First-principles data

surface-hydroxylated anatase TiO$_{2}$(001) (4.7 OH_t/nm²), C atom (in C11H18OTi; bonded to 3 C and Ti; one of 5 alike) of the adsorbed product of the step O-H* + O-Ti(C5Me5)(OMe)2* → (O)2Ti(C5Me5)(OMe)* + MeOH (earlier: Ti(C5Me5)(OMe)3 binds at O-H and loses OMe as MeOH), adsorbate coverage of 0.78 per nm²
functional: r2SCAN+rVV10
remark: the real surface's full reconstruction is left out; the product may have lower forms
shortest bond length C-C: 1.42 Å
longest bond length C-C: 1.49 Å
bond length C-Ti: 2.45 Å
height above the adsorbate-free surface's top heavy atom: 2.5 Å

clean diamond(100) in the symmetric-dimer (2×1) structure, surface C atom (bonded to 3 C, and to Hf of the adsorbate; 0.2 Å above the adsorbate-free surface's top heavy atom) beside intact adsorbed HfCl4, adsorbate coverage of 0.99 per nm²
functional: r2SCAN+rVV10
remark: a lower magnetic state wasn't used
shortest bond length C-C: 1.54 Å
longest bond length C-C: 1.60 Å
bond length C-Hf (to the adsorbate): 2.33 Å